Calculated properties

crystal, space group, system, theory, remark, result
tetragonal CdCoO2, P-4m2, -, PBEsol, not the ground state, formation energy per atom -0.78 eV atom⁻¹
hexagonal WMoNi6, P-6m2, -, PBE, -, "density 10.96 g/cc; average nearest-neighbor distance ⟨d_NN⟩ 2.537 angstrom; lattice parameter a 5.089 angstrom; length of lattice vector c 4.268 angstrom; ⟨d_NN⟩ (Ni site, 12-fold coordination) 2.568 angstrom"
trigonal Zr2TiN3, P-3m1, (0001) plane strained biaxially by -1.5%, PBEsol, -, out-of-plane strain normal to (0001) 1.306 %
tetragonal Rb2WF4Cl2, P4/mmm, -, PET-MAD-S 1.6 (machine-learned potential), doubtful: it relaxed to a cell whose proportions differ from the given one's by over 8%, formation energy per atom -1.97 eV atom⁻¹